DFT results

When SrPbNiWO<sub>6</sub> (space group #216) is calculated with HSE06 hybrid DFT (remark: doubtful: it includes the strain energy of another functional's geometry), the energy relative to the composition-weighted average of Pb<sub>2</sub>NiWO<sub>6</sub> and Sr<sub>2</sub>NiWO<sub>6</sub> in their Fm-3m forms is -0.179 meV atom⁻¹.